crystal; symmetry; method; net magnetization [μB/atom]
HfSiSe; P4/nmm; r2SCAN meta-GGA; 0.00
PtHg; P4/mmm; r2SCAN meta-GGA; 0.00
BiCdO2I; Amm2; r²SCAN+rVV10; 0.00
AgSi2P3; Cc; r2SCAN meta-GGA; 0.00
BaSrF4; R-3m; vdW-DF3-opt2; 0.00
RbXeF5; Cmcm; r2SCAN meta-GGA; 0.00
BaCuSi2O6; I4/mmm; r²SCAN+rVV10; 0.00
Rb2UO2Cl4; C2/m; DFT (PBE); 0.00
ScTc3C; Pm-3m; r2SCAN meta-GGA; 0.47
V2FePt3; P4/nmm; r2SCAN meta-GGA; 0.00
SrLa2Fe2O7; P42/mnm; r²SCAN+U; 0.00
GdRhAs; I4_1md; r2SCAN meta-GGA; 0.00